First-principles data

Task: estimate the r²SCAN result for the Ta-Nb-Mo-Co compound TaNbMo$_2$Co$_8$ in P3m1, no. 156 (-1% uniaxial strain along [1-100]) (remark: doubtful).
Answer: volume 12.6 Å³/atom

Q: What does GGA-PBEsol give for Mg$_4$HfSiO$_8$ in F$\bar{4}$3m, no. 216?
A: The volume is 10.5 Å³/atom.